{"compound": "BaSrTe2", "space_group": "P4/mmm", "method": "r²SCAN+rVV10", "hole mass (in the ab plane) [m_e]": 0.63, "hole mass (along c) [m_e]": 0.65}
{"compound": "K2CrO3(SO4)", "space_group": "P2_1/c", "method": "r²SCAN", "nearest neighbours (S–O) [Å]": 1.45, "nearest neighbours (Cr–O) [Å]": 1.59, "nearest neighbours (K–O) [Å]": 2.73}
{"compound": "Rh2Si", "space_group": "Fm-3m", "method": "r²SCAN", "states at the Fermi level per eV per atom of its element (Rh 4d)": 0.62, "states at the Fermi level per eV per atom of its element (Si 3p)": 0.18}
{"compound": "MoCrSi4", "space_group": "P4/mmm", "method": "r²SCAN", "electrons per atom (filled shells, Mo 4d)": 5.7, "band centre from the Fermi level (filled shells, Mo 4d) [eV]": -3.18, "electrons per atom (filled shells, Cr 3d)": 5.6, "band centre from the Fermi level (filled shells, Cr 3d) [eV]": -2.25, "electrons per atom (filled shells, Si 3p)": 2.7, "band centre from the Fermi level (filled shells, Si 3p) [eV]": -5.02}